Computed values

compound & space group & theory & atomic volume [Å³/atom] \\
\hline
InGaAl2P3As & Pm & PET-OMat-S+D3(BJ) (machine-learned potential) & 22.1 \\